Computed values

Compound	Symmetry	System	Method	Result
Sr4GeSi3O8(OH)8	P2	carriers: electrons	DFT-HSE06	electron mass in HSE06, in the lightest direction 0.45 mₑ; electron mass in HSE06, in the heaviest direction 0.51 mₑ; assured density-of-states mass of the electrons in HSE06 0.47 mₑ; complexity factor of the electrons in HSE06 1; assured complexity factor of the electrons in HSE06 1; least vertical distance from the electrons' band to the next, near its edge, in HSE06 1.87 eV
monoclinic Ga$_2$TaSbO$_8$	No. 7	carriers: electrons	DFT-HSE06	electron mass in HSE06, in the lightest direction 0.38 mₑ; electron mass in HSE06, in the heaviest direction 0.53 mₑ; assured density-of-states mass of the electrons in HSE06 0.43 mₑ; complexity factor of the electrons in HSE06 0.9; assured complexity factor of the electrons in HSE06 0.9; least vertical distance from the electrons' band to the next, near its edge, in HSE06 0.45 eV
cubic Lu$_3$YO$_6$	No. 206	carriers: electrons	DFT-HSE06	electron mass in HSE06, in the lightest direction 0.46 mₑ; electron mass in HSE06, in the heaviest direction 0.46 mₑ; assured density-of-states mass of the electrons in HSE06 0.45 mₑ; complexity factor of the electrons in HSE06 1; assured complexity factor of the electrons in HSE06 1; least vertical distance from the electrons' band to the next, near its edge, in HSE06 0.83 eV
orthorhombic Sr$_2$(AsO$_4$)Cl	No. 57	carriers: electrons	DFT-HSE06	electron mass in HSE06, in the lightest direction 0.45 mₑ; electron mass in HSE06, in the heaviest direction 0.47 mₑ; assured density-of-states mass of the electrons in HSE06 0.45 mₑ; complexity factor of the electrons in HSE06 1; assured complexity factor of the electrons in HSE06 1; least vertical distance from the electrons' band to the next, near its edge, in HSE06 1.08 eV
cubic tellurium(IV) oxide	No. 206	carriers: electrons	DFT-HSE06	electron mass in HSE06, in the lightest direction 0.42 mₑ; electron mass in HSE06, in the heaviest direction 0.42 mₑ; assured density-of-states mass of the electrons in HSE06 0.40 mₑ; complexity factor of the electrons in HSE06 0.9; assured complexity factor of the electrons in HSE06 0.9; least vertical distance from the electrons' band to the next, near its edge, in HSE06 1 eV
monoclinic gallium(III) phosphate	No. 14	carriers: electrons	DFT-HSE06	electron mass in HSE06, in the lightest direction 0.55 mₑ; electron mass in HSE06, in the heaviest direction 0.59 mₑ; assured density-of-states mass of the electrons in HSE06 0.56 mₑ; complexity factor of the electrons in HSE06 1; assured complexity factor of the electrons in HSE06 1; least vertical distance from the electrons' band to the next, near its edge, in HSE06 1.5 eV
LuAlTe3	Cmc21	carriers: electrons	DFT-HSE06	electron mass in HSE06, in the lightest direction 0.17 mₑ; electron mass in HSE06, in the heaviest direction 28.3 mₑ; assured density-of-states mass of the electrons in HSE06 0.97 mₑ; complexity factor of the electrons in HSE06 3.5; assured complexity factor of the electrons in HSE06 3.5; least vertical distance from the electrons' band to the next, near its edge, in HSE06 0.29 eV
monoclinic CaGaAl$_3$O$_7$	No. 5	carriers: electrons	DFT-HSE06	electron mass in HSE06, in the lightest direction 0.43 mₑ; electron mass in HSE06, in the heaviest direction 0.44 mₑ; assured density-of-states mass of the electrons in HSE06 0.43 mₑ; complexity factor of the electrons in HSE06 1; assured complexity factor of the electrons in HSE06 1; least vertical distance from the electrons' band to the next, near its edge, in HSE06 2.66 eV
orthorhombic BaGeN$_2$	No. 64	carriers: electrons	DFT-HSE06	electron mass in HSE06, in the lightest direction 0.27 mₑ; electron mass in HSE06, in the heaviest direction 0.47 mₑ; assured density-of-states mass of the electrons in HSE06 0.35 mₑ; complexity factor of the electrons in HSE06 1; assured complexity factor of the electrons in HSE06 1; least vertical distance from the electrons' band to the next, near its edge, in HSE06 0.54 eV
SrCa5Cd2O8	Cmmm	carriers: electrons	DFT-HSE06	electron mass in HSE06, in the lightest direction 0.32 mₑ; electron mass in HSE06, in the heaviest direction 0.38 mₑ; assured density-of-states mass of the electrons in HSE06 0.35 mₑ; complexity factor of the electrons in HSE06 1; assured complexity factor of the electrons in HSE06 1; least vertical distance from the electrons' band to the next, near its edge, in HSE06 1.91 eV
trigonal HgW$_2$Se$_2$S$_2$	No. 164	carriers: both	DFT-HSE06	electron mass in HSE06, in the lightest direction 0.07 mₑ; assured density-of-states mass of the electrons in HSE06 1.07 mₑ; complexity factor of the electrons in HSE06 31.0; assured complexity factor of the electrons in HSE06 31.0; least vertical distance from the electrons' band to the next, near its edge, in HSE06 1.28 eV; least vertical distance from the electrons' band to the next, near its edge, in HSE06, up to 5 eV 1.28 eV
Cd3(BO3)2	Pnnm	carriers: electrons	DFT-HSE06	electron mass in HSE06, in the lightest direction 0.37 mₑ; electron mass in HSE06, in the heaviest direction 0.42 mₑ; assured density-of-states mass of the electrons in HSE06 0.39 mₑ; complexity factor of the electrons in HSE06 1; assured complexity factor of the electrons in HSE06 1; least vertical distance from the electrons' band to the next, near its edge, in HSE06 1.88 eV
cubic Cd(ClO$_4$)$_2$	No. 205	carriers: electrons	DFT-HSE06	electron mass in HSE06, in the lightest direction 0.49 mₑ; electron mass in HSE06, in the heaviest direction 0.49 mₑ; assured density-of-states mass of the electrons in HSE06 0.48 mₑ; complexity factor of the electrons in HSE06 1; assured complexity factor of the electrons in HSE06 1; least vertical distance from the electrons' band to the next, near its edge, in HSE06 1.96 eV
Ga4Al2O9	C2/m	carriers: electrons	DFT-HSE06	electron mass in HSE06, in the lightest direction 0.31 mₑ; electron mass in HSE06, in the heaviest direction 0.50 mₑ; assured density-of-states mass of the electrons in HSE06 0.36 mₑ; complexity factor of the electrons in HSE06 1; assured complexity factor of the electrons in HSE06 1; least vertical distance from the electrons' band to the next, near its edge, in HSE06 0.75 eV
Sn(SO4)2	P21/c	carriers: electrons	DFT-HSE06	electron mass in HSE06, in the lightest direction 0.46 mₑ; electron mass in HSE06, in the heaviest direction 0.98 mₑ; assured density-of-states mass of the electrons in HSE06 0.59 mₑ; complexity factor of the electrons in HSE06 1.1; assured complexity factor of the electrons in HSE06 1.1; least vertical distance from the electrons' band to the next, near its edge, in HSE06 1.35 eV